Computed values

tetragonal AgIn₅Se₄S₄ [P4̄2m], hole-type charge carriers
functional: r²SCAN + spin-orbit coupling
remark: The undoped crystal's own electrons and holes change the coefficient by 10 μV/K or more up to 10¹⁸ per cm³ at 600 K and up to 10¹⁹ at 900 K, and the second set's often at heavier doping and lower temperature too. Those values, of which some even have their sign reversed, hang on the gap, and on giving electrons and holes the same relaxation time. r2SCAN usually makes a gap too narrow. HSE06 gives these bands a gap of 1.21 eV
Seebeck coefficient at 300 K (doping 1e+18 per cm³): 664 μV/K
Seebeck coefficient at 300 K (doping 1e+19 per cm³): 466 μV/K
Seebeck coefficient at 300 K (doping 1e+20 per cm³): 268 μV/K
Seebeck coefficient at 300 K (doping 1e+21 per cm³): 80 μV/K